Formula  Symmetry  Case  Theory  Remark  Result
CoCu₂RhTi₂  Amm2  1/1 superlattice  SevenNet-0 (machine-learned potential)  doubtful: it relaxed to a cell whose proportions differ from the given one's by over 8%  B_0 163 GPa
sodium niobate  P4mm  -  r2SCAN  -  median ħω of optical transitions 6.077 eV
rutile VO2  P42/mnm  -  HSE06  -  net spin moment 0.33 μB per atom
ordered Hf₀.₅Zr₀.₅SeTe  P-3m1  2/2 superlattice  r2SCAN+D3(BJ)  -  calculated E_gap 0.00 eV
CaClSTl  -  two-dimensional (2D) nanosheet, bilayer, 180° twist, Tl on top of S  HSE06  doubtful  electron affinity 6.09 eV
MoWRhCo  Pmmm  2 + 2 superlattice  HSE06  -  calculated E_gap 0.00 eV
PdAuNiSn2  P3m1  -  LDA  -  density of states N(E) averaged over approximately E_F ± 0.4 eV 0.398 states/eV per atom
B19 TiAu  Pmma  -  r2SCAN  doubtful  B_0 146 GPa